DFT results

crystal & space group & case & theory & remark & result \\
\hline
Al₅P₃Sb₂(11-20) slab & No. 160 & t_film = 4.1 Å & optB88-vdW & - & calculated smallest direct gap 1.969 eV \\
MgCdZnTe₃(10-10) slab & No. 186 & t_film = 7.7 Å & MACE-MPA-0+D3(BJ) (machine-learned potential) & - & surface energy 0.3 J/m² \\
SnSi₅ & No. 119 & - & DFT (PBE) & doubtful: the gap is so narrow that the bands may be inverted & hole mass (harmonic mean over directions) 0.189 m_e \\
CaZnO₂ & No. 156 & neutral interstitial Zn, 36 atoms per supercell & DFT-LDA & - & calculated widest gap near the Fermi level 1.268 eV; calculated gap between filled and empty levels 1.268 eV \\
Mg₅CdO₆(100) slab & No. 12 & t_film = 13.9 Å & DFT (r2SCAN) & - & ionization potential 4.6 eV \\
TiNbRu₂ & - & (110) thin film, around 9 Å in thickness & DFT (PBE) & doubtful & density of states within about 0.2 eV of the Fermi level 0.768 states/eV per atom \\
W2Mo2S7Te & P3m1 & P substituting for S (site 1 of 7), 1 in 21 & r²SCAN+rVV10 & - & substitution energy 1.8 eV \\
InGaSSe & R3m & - & PBE+D3(BJ) & - & volume 25 Å³ per atom \\